DFT results

Si4O5N2 glass, reaction Si-N + H2 → Si-H + H-N of one molecule with one Si-N bond, one representative 1.73 Å bond, attacked Si coordinated by 2 O and 2 N, leaving N by 3 Si at 131° and 131° to that bond by r2SCAN on r2SCAN+rVV10 geometries (remark: not checked against measurements; a learned potential made the glass) → pre-reaction complex (PRC) formation energy from the free gas molecule and the empty glass host -0.03 eV
polar orthorhombic (Pca21) HfO2 with Y on 6.25% of the cation sites and compensating vacancies on 1.56% of the O sites, 0% biaxially strained (001) film, disorder represented by a single Hf30Y2O63 SQS, concerted polarization flip via Pbcm as the oxygens pass between cations from one side of their plane to the other by DFT (r2SCAN) (remark: the same calculation in r2SCAN+rVV10 missed its lab check; real films switch at far lower fields) → ideal coercive field from the steepest point of the switching energy profile, forward 19.4 MV/cm, ideal coercive field from the steepest point of the switching energy profile, backward 19.3 MV/cm
rutile tin(IV) oxide, In–Nb complex (In_Sn–Nb_Sn), charge +1, spin 1/2, about Cs symmetry, nucleus: Sn with 6 O at 2.05 to 2.11 Å, 4.9 Å from the atom with the most spin, mean of 2 alike by r2SCAN on HSE06 geometries → local spin population from Voronoi analysis 0.000 electrons
clean Si(001)-2×1, with its top two layers of Ge, neutral S atom on Si's site, 2.36 nm² cell by RPBE//r2SCAN+rVV10 (remark: r2SCAN+rVV10 missed its lab check; includes a rearrangement of the surface; may include the trapping of the dopant's carrier; the dopant has lost some of that site's bonds) → ΔE(9→6), negative when favorable -0.06 eV
non-crystalline In–Ga–Zn oxide with [In]:[Ga]:[Zn] = 4:2:3, O atom (neighbours Ga at 1.97 Å (which has 6 O), In at 2.10 Å (5 O), In at 2.11 Å (4 O); 3.18 Å from the defect) at an O vacancy with one H 3.1 Å away (charge 0; as H on metal; the missing O was bonded to 1 In, 1 Ga and 2 Zn; the metals nearest to the vacant site are Zn at 1.9 Å, In at 2.2 Å, In at 2.4 Å, Ga at 2.7 Å and Ga at 3.4 Å) by DFT (r2SCAN) (remark: a learned potential made the glass; it may ionize in a larger cell; this form is never the stable one in HSE06) → s contribution to the local spin moment in the PAW sphere 0.007 electrons, spin-up minus spin-down p occupancy of the atom's PAW sphere 0.048 electrons
InGaZnO4 in the amorphous phase, O atom (bonded to 1 In, 1 Ga and 1 Zn; 3.21 Å from the defect) at an O vacancy with one H 3.4 Å away (charge -1; as H on metal; the missing O was bonded to 3 In and 1 Ga; the metals nearest to the vacant site are Ga at 1.5 Å, Zn at 1.9 Å, Ga at 2.2 Å, Zn at 3.2 Å and Ga at 3.3 Å) by DFT (r2SCAN) (remark: not checked against measurements; a learned potential made the glass; metals trap two of the electrons, and in HSE06 such forms are almost never as stable as charge +1; without the cell's charged background, about 0.2 eV higher per unit of positive charge; with the core hole its sign may differ) → initial-state chemical shift of the O 1s binding energy from its mean in the defect-free film -0.07 eV, initial-state contribution to the O 1s binding energy shift, referenced to the same atom with no defect present -0.11 eV
hydrogenated amorphous carbon (a-C:H, 36 at.% H, C96H54 cell), reaction C=C + HCl → C(Cl)-CH of one molecule with one C=C bond, typical site: r(C=C) = 1.36 Å, attacked C bonded to 3 C, other C bonded to 3 C at 117° and 117° from the double bond by r2SCAN on r2SCAN+rVV10 geometries (remark: not checked against measurements; the glass is a bond-switching model; the molecule is no longer intact at the start) → pre-reaction complex (PRC) formation energy from the free gas molecule and the empty glass host 1.26 eV
a-SiO2/a-InGaZnO4 stack, O atom (bonded to 1 H at 1.01 Å, 2 In at 2.12 to 2.19 Å and 1 W at 2.37 Å; bonded to the added H and W; 6.0 Å into the amorphous InGaZnO4 from the other interface) at W on Ga's site with added H (charge +3; spin moment 1 μB; 6.8 Å into the amorphous InGaZnO4 from the interface) in a stack by HSE06 ΔSCF (remark: atoms' shifts narrowly missed their lab check; one small model of the interface; the mean of any spin-split line; includes a wider rearrangement of the stack; an unsure alignment) → ΔEB(O 1s) relative to the same atom in the defect-free system 2.44 eV